DFT results

## Mo(110) with one threefold-site O atom per two top-layer Mo atoms (2×1 periodicity), intact adsorbed C2H4, θ = 0.89 nm⁻²
r2SCAN on r2SCAN+rVV10 geometries results
remark: a bond of the surface opens
Φ (with adsorbate): 4.78 eV

## O(2×2)/Ru(0001) surface with hcp-site O at 1/4 ML coverage, intact adsorbed TiCl4, θ = 0.99 nm⁻²
r2SCAN on r2SCAN+rVV10 geometries results
remark: partly dissociated, with a bond stretched by over 18%; at best metastable, as a reacted form is lower; a bond of the surface opens
Φ (with adsorbate): 5.80 eV

## Rh(111) (clean surface), intact adsorbed CF3COOH, θ = 1.01 nm⁻²
r2SCAN on r2SCAN+rVV10 geometries results
Φ (with adsorbate): 5.34 eV

## Ir(111) (clean surface), reacted PCl3 (split into ClP (on Ir) and 2 × Cl (on Ir)), θ = 0.98 nm⁻²
r2SCAN on r2SCAN+rVV10 geometries results
remark: other products may be lower
Φ (with adsorbate): 5.15 eV

## Cu(111) (clean surface), intact adsorbed TiBr4, θ = 1.14 nm⁻²
r2SCAN on r2SCAN+rVV10 geometries results
Φ (with adsorbate): 4.77 eV